At the DFT (r2SCAN) level, Mg at a Σ3(110) twist GB in bcc Mo (most stable solute configuration, Γ = 1/0.84 atoms/nm²) shows a nearest Mo neighbor distance of the Mg solute of 2.72 Å, a Bader charge of the magnesium solute of 1.55 e and a V_Voronoi of the Mg solute of 16.3 Å3.